With r²SCAN+rVV10, we obtain for a single Si atom adsorbed on Mg(0001) a distance to the nearest Mg atom (at its lowest site) of 2.58 Å, a height above the clean surface's outermost atom (at its lowest site) of 1.64 Å and a magnitude of its Hirshfeld spin moment (at its lowest site) of 0.00 μB.